{"compound": "KBi(C2O4)2·5H2O", "space_group": "Fdd2", "method": "r2SCAN+rVV10", "Vzz(K) [×10²¹ V/m²]": 2.27, "ηQ(K)": 0.56, "magnitude of e²qQ/h at the K site [MHz]": 3.31, "highest ν_NQR(K) [MHz]": 1.74, "Vzz(Bi) [×10²¹ V/m²]": 8.68, "ηQ(Bi)": 0.50}
{"compound": "Pd7SbP2", "space_group": "No. 139", "method": "r2SCAN", "Vzz(Sb) [×10²¹ V/m²]": 5.61, "ηQ(Sb)": 0.00, "magnitude of e²qQ/h at the Sb site [MHz]": 73.6, "highest ν_NQR(Sb) [MHz]": 22.1, "Vzz(P) [×10²¹ V/m²]": 0.92, "ηQ(P)": 0.00}
{"compound": "NpMnLi2O6", "space_group": "No. 1", "method": "r2SCAN+U", "Vzz(Mn) [×10²¹ V/m²]": 2.87, "ηQ(Mn)": 0.01, "magnitude of e²qQ/h at the Mn site [MHz]": 22.9, "highest ν_NQR(Mn) [MHz]": 6.87}
{"compound": "MgRh6B5", "space_group": "C2/m", "method": "r2SCAN", "Vzz(Mg) [×10²¹ V/m²]": 1.87, "ηQ(Mg)": 0.09, "magnitude of e²qQ/h at the Mg site [MHz]": 9.00, "highest ν_NQR(Mg) [MHz]": 2.70}
{"compound": "GdZnInTe3", "space_group": "Cmcm", "method": "r2SCAN+rVV10", "Vzz(Gd) [×10²¹ V/m²]": 4.47, "ηQ(Gd)": 0.51, "magnitude of e²qQ/h at the Gd site [MHz]": 137, "highest ν_NQR(Gd) [MHz]": 71.5, "Vzz(Zn) [×10²¹ V/m²]": -1.87, "ηQ(Zn)": 0.72}
{"compound": "LaMgCu2", "space_group": "R-3m", "method": "r2SCAN", "Vzz(La) [×10²¹ V/m²]": -2.30, "ηQ(La)": 0.00, "magnitude of e²qQ/h at the La site [MHz]": 11.5, "highest ν_NQR(La) [MHz]": 2.46, "Vzz(Mg) [×10²¹ V/m²]": 2.69, "ηQ(Mg)": 0.00}
{"compound": "Rb5CsH6", "space_group": "No. 12", "method": "r2SCAN+rVV10", "Vzz(Cs) [×10²¹ V/m²]": 0.54, "ηQ(Cs)": 0.65, "magnitude of e²qQ/h at the Cs site [MHz]": 0.045, "highest ν_NQR(Cs) [MHz]": 0.009}
{"compound": "Ga8Au2Rh", "space_group": "No. 12", "method": "r2SCAN", "Vzz(Rh) [×10²¹ V/m²]": 2.27, "ηQ(Rh)": 0.54}